Calculated properties

We ran r2SCAN meta-GGA on monoclinic MnGeSi2N5 (P2_1/m) and found that its energy above competing phases is 47 meV/atom and its cohesive energy is 5.29 eV/atom.
We ran r2SCAN meta-GGA on orthorhombic BaSr3Pt5 (Pbcm) and found that its energy above competing phases is 10 meV/atom and its cohesive energy is 4.89 eV/atom.
We ran r2SCAN meta-GGA on monoclinic Al2Ge2O7 (P2/m) and found that its energy above competing phases is 17 meV/atom.
We ran r2SCAN meta-GGA on cubic LiMnCoSb (F-43m) and found that its energy above competing phases is 176 meV/atom and its states at Fermi level is 0.26 per eV per atom.
We ran r2SCAN meta-GGA on BaAlSn3 (C2/m) and found that its energy above competing phases is 20 meV/atom, its cohesive energy is 3.48 eV/atom and its states at Fermi level is 0.13 per eV per atom.
When tetragonal Co4Pd6Pt4Be (I4/mmm) is calculated with DFT (PBEsol), the energy above competing phases is 37 meV/atom and the states at Fermi level is 1.10 per eV per atom.
When Bi2Mn2O3S2 (I-4m2) is calculated with r2SCAN+rVV10 (remark: with spin-orbit coupling), the energy above competing phases is 115 meV/atom.
When rhombohedral Mn5O8 (R-3) is calculated with r2SCAN+U, the energy above competing phases is 24 meV/atom.